Simulation summary

tantalum [Im-3m, #229], migration of the silicon interstitial | PBEsol on r²SCAN geometries (remark: the same calculation in r2SCAN missed its lab check) | maximum saddle-point energy along the path, referenced to the guest atom on a substitutional site 3.49 eV
free pair of neutral silicon and thallium atoms, most stable electronic state found, E = 0 for the dissociated atoms | scalar-relativistic PBE0 (remark: not checked against measurements; lacks spin-orbit coupling, which matters here) | interaction potential at an internuclear distance of 1.6 Å 9.972 eV | interaction potential at an internuclear distance of 1.8 Å 3.395 eV | interaction potential at an internuclear distance of 2 Å 0.360 eV | interaction potential at an internuclear distance of 2.2 Å -1.317 eV | interaction potential at an internuclear distance of 2.4 Å -2.027 eV
the gas-phase reaction [Zr(NMe2)4]2 → 2 Zr(NMe2)4 | PBE0-D3(BJ) (remark: not checked against measurements) | Δ_dissH(298 K) 73.4 kJ mol⁻¹ | reaction entropy at 298 K and 1 bar 282 J/(mol K)
graphite(0001), one impact of a neutral 5 eV Ar atom, incident at 45° from the normal, on a line that passes 2.00 Å from C at the top and 1.01 Å from C at the top, slab at 0 K, at the moment of the greatest force on the projectile | r²SCAN+rVV10 on r²SCAN geometries (remark: not checked against measurements; one trajectory, not a mean) | system potential energy measured from that of the unperturbed target and the free projectile 1.79 eV
Si0.5Ge0.5(100)-(2×1) with one H per dimer atom, after substituting I for 1.6 H per nm², reaction H(surface) + 1/2 I2(g) → I(surface) + 1/2 H2(g), in-plane supercell area: 1.23 nm2 | HSE06//r²SCAN+rVV10 (remark: r2SCAN+rVV10 missed its lab check on metals; one random arrangement of the alloy) | average reaction energy from zero to this coverage -0.86 eV
F on O's site in amorphous In-Zn oxide (In:Zn = 1:5), at an O site originally bonded to Zn at 1.95 Å, Zn at 1.96 Å, Zn at 1.96 Å, Zn at 2.01 Å | DFT-r2SCAN (remark: a learned potential made the glass; not checked against measurements; one site in one model; in a larger cell the conduction band may take its electrons; includes a lasting rearrangement of the glass) | (1+/1−) charge transition level below the CBM -1.46 eV
dehydrated amorphous SiO2 surface exposing strained silicon atoms and bearing 1.4 free OH groups per square nanometer, In atom (in C2H6In; bonded to 2 C, and to O of the surface) of reacted InMe3 (split into C2H6In (on O) and CH3 (on Si)), adsorbed at a surface density of 0.69 × 10¹⁴ per cm² | PBEsol ΔSCF on r²SCAN+rVV10 geometries (remark: not checked against measurements; one small patch, and a learned potential made the glass; the surface is metastable, as it has a lower form; other products may be lower) | In 3d5/2 core-level shift vs. In bonded to 3 C in gas-phase TMIn 0.50 eV
otherwise Cl-covered Si(001)-2×1, reaction PCl3(g) → PCl2* + Cl* (dissociative adsorption) at the two atoms of one dimer (bare Si and bare Si), 2.36 nm² cell | transition-state theory on HSE06-D3(BJ)//r²SCAN+rVV10 with a ωB97M-V cluster correction (remark: r2SCAN+rVV10 missed its lab check on barriers) | lg(r/s⁻¹) per vacant site for reaction from the gas phase at 600 °C and 1 Torr 4.2 | lg(r/s⁻¹) per vacant site for reaction from the gas phase at 800 °C and 1 Torr 3.7 | lg(r/s⁻¹) per vacant site for reaction from the gas phase at 1000 °C and 1 Torr 3.4 | log10 k for the surface reaction of the adsorbed reactant (k in s⁻¹, 400 °C) 11.3 | log10 k for the surface reaction of the adsorbed reactant (k in s⁻¹, 600 °C) 11.7 | log10 k for the surface reaction of the adsorbed reactant (k in s⁻¹, 800 °C) 12.0
interstitial H in amorphous In-Ga-Zn oxide (In:Ga:Zn = 1:2:1), 171-atom sample no. 3 | HSE06 + transition-state theory with r²SCAN prefactors (remark: a learned potential made the glass; the activation energy is too high, to judge by measurements) | lg(D / cm² s⁻¹) at 100 °C for q = +1 -18.2 | lg(D / cm² s⁻¹) at 200 °C for q = +1 -14.6 | lg(D / cm² s⁻¹) at 300 °C for q = +1 -12.2 | lg(D / cm² s⁻¹) at 400 °C for q = +1 -10.6
C-type dysprosium oxide, oxygen-site nitrogen (NO) | DFT-HSE06 (remark: not checked against measurements) | FWHM at room temperature of the luminescence from electron capture by a centre of charge 0 0.63 eV
reaction O2* → 2 O* on Ru(0001) precovered with 1.3 chd per nm², 1.59 nm² cell, chd: 1,3-cyclohexadiene | rev-vdW-DF2 (remark: this method missed its lab check on clean surfaces' barriers; the search may have missed a lower arrangement of the layer; any barrier to entering the layer is left out; the saddle is mainly another motion than the bond's breaking) | transition-state energy relative to the gas-phase reactant -2.34 eV
reaction 2 Rh(acac)3(g) + 15/2 Al(CH3)2Cl(g) → Rh2Al5(s) + 5/2 AlCl3(g) + 6 CH3CHCH2(g) + 6 C2H4(g) + 3/2 C2H2(g) + 12 CO(g) + 12 H2(g), acac: acetylacetonate | ωB97M(2) with measured sublimation enthalpies and rev-vdW-DF2's formation energy of the solid (remark: the same calculation in ωB97M-V missed its lab check) | heat of reaction at 298 K (ΔH) 17.30 eV
hydrolytic cleavage of the silicon–oxygen bond of the SiO2 model compound Si(OH)F2-OSiH3 by H2O in an aqueous medium, +3 explicit H2O, pure H2O, associative | ωB97M-V/SMD//B3LYP-D4 (remark: this method missed its lab check) | Gibbs free energy of the reactant complex relative to the separated reactants at 25 °C 13.1 kJ mol⁻¹ | G_rel of the 1st TS (forming Si–O bond, 25 °C, zero at separated reactants) 24.4 kJ mol⁻¹ | G_rel of the 1st intermediate (adduct, T = 25 °C, referenced to separated reactants) 16.7 kJ mol⁻¹ | Gibbs free energy of the second intermediate (adduct) relative to the separated reactants at 25 °C 30.8 kJ mol⁻¹ | Gibbs free energy change at 25 °C from the isolated reactants to the third transition state (transfer of hydrogen) 38.6 kJ mol⁻¹ | Gibbs energy of the third reaction intermediate (adduct) minus the summed Gibbs energies of the individual reactants at 25 °C 38.1 kJ mol⁻¹
MoO2F2 + B → MoO2F + BF reaction with all species adsorbed on Mo(110) | rev-vdW-DF2 (remark: the barrier may be too low, as DFT didn't follow the whole path) | transition-state Mo–F bond length for the bond being broken 2.05 Å | F–B distance in the transition state, forming bond 1.89 Å | magnitude of the imaginary vibrational wavenumber at the saddle point, slab kept rigid 300 cm-1 | Q_ads^TS (Bader, net) -2.22 e | ΔZPE‡ (forward) -0.01 eV
bixbyite indium oxide, indium-site molybdenum (MoIn), charge +3, on the In site with 6 O at 2.13 to 2.23 Å, atom: In with 6 O at 2.13 to 2.42 Å, 3.5 Å from the defect | HSE06 ΔSCF on r²SCAN geometries (remark: such values missed their lab check, which had only other elements) | indium 3d core-electron binding energy minus its value at the same site in the defect-free lattice 1.23 eV | In 3d XPS chemical shift vs. the mean of all indium sites in the defect-free crystal 1.18 eV
single missing O atom in a stack of amorphous SiO2 between two TaN(001) electrodes with 4.0 further O atoms per nm², interface #2, 8.0 Å from the electrode's outermost atomic layer, in amorphous SiO2, CN = 2 (Si), 8.0×10¹³/cm² | LAK (remark: one site in one model; not checked against measurements) | defect formation energy, E_F set by the metal electrode, μ from the total energy of the O2 molecule 5.44 eV | E(O moved to nearer interface) − E(O at this site) 1.60 eV
an extra Tl atom in amorphous InGaZnO4, charge +1, mean over cells | DD-PBE0 on r²SCAN geometries (remark: not checked against measurements; a learned potential made the glass; charge or spin leaves the guest in some cells; an electronic state is unsure; a lower path may be missing) | E_m for migration 10 Å away from the lowest-energy site 2.55 eV
gaseous MoI3, name: molybdenum triiodide | r²SCAN-D4//ωB97X-D3(BJ) (remark: not checked against measurements; probably a little low, as the bonds to iodine come out too short) | vertical electron affinity 2.27 eV | first VDE of the corresponding monoanion 3.04 eV
single gas-phase pair of neutral Xe atoms, lowest-energy electronic solution found, classical scattering integral over the repulsive part of the pair potential, energy as E_CM | scalar-relativistic CCSD(T) (remark: the same calculation in r2SCAN missed its lab check on noble gases' repulsion below 80 eV) | momentum-transfer cross section at 100 eV 7.09 Å² | momentum-transfer cross section at 300 eV 4.17 Å²
the reaction Al(CH3)2BrCl* + TaBr4* → Ta(CH3)Br4* + Al(CH3)BrCl* on Al-terminated Al3Ta(110) | RPBE//rev-vdW-DF2 (remark: only an estimate, as no saddle converged) | E_a relative to separately adsorbed reactants 2.44 eV
splitting of chemisorbed NbI2 into adsorbed NbI and an iodine adatom on Si-terminated NbSi2(10-12) | rev-vdW-DF2 (remark: this method puts whole depositions too far uphill; the surface itself rearranges) | energy change of the surface reaction, each species adsorbed on its own 0.16 eV
gas-phase EI fragmentation CClBr3 + e⁻ → [CBr3]⁺ + Cl + 2e⁻ | CCSD(T)//ωB97X-D3(BJ) | thermodynamic energy threshold E_thr at 0 K 10.72 eV
amorphous Si3N4 with 4.3 NH2 and 4.3 NH per nm², carrying the product of Ru(chd)(CO)3 → Ru(chd)(CO)2* + CO, reaction Ru(chd)(CO)2* + H2 → Ru(chd)(CO)(H2)* + CO (with the co-reactant's H-H bond parted), 1.16 nm² periodic slab model | rev-vdW-DF2//r²SCAN+rVV10 (remark: not checked against measurements; its edge-sharing tetrahedra may be unusually reactive; one patch of a glass that a learned potential made; the slab has a lower form) | reaction energy from the separated reactants to the adsorbed products 1.18 eV | ΔE_rxn (separated reactants → separated products) 1.45 eV | desorption energy of the gaseous by-product 0.27 eV
B-niobium pentoxide, carbon in an interstitial position (C_i), chemical potentials referenced to the elemental phases | r²SCAN with HSE06 band edges (remark: a lower state may be missing; not checked against measurements) | formation energy (E_F = E_g/2) -1.47 eV | ground-state defect charge for E_F − E_V = E_g/2 4 e